r2SCAN run on VAl3 (vanadium trialuminide) (Pm-3m, no. 221), 12 GPa finished: lowest optical phonon frequency at Γ (imaginary shown as negative) = 293.2 cm^-1
PET-OMat-S+D3(BJ) (machine-learned potential) run on CuCNSe (R3m, no. 160) finished: elastic stiffness c44 = 6.65 GPa, νH = 0.374, aggregate compressional wave velocity VP = 4.308 km s⁻¹, polycrystalline transverse sound velocity = 1.932 km s⁻¹, θD^el = 242.0 K
PBEsol run on NiMo2Ti3 (P4/mmm, no. 123) finished: formation energy = -0.21 eV per atom
HSE06 run on Cu3Ag5 (P4/mmm, no. 123) finished: formation energy = 0.03 eV per atom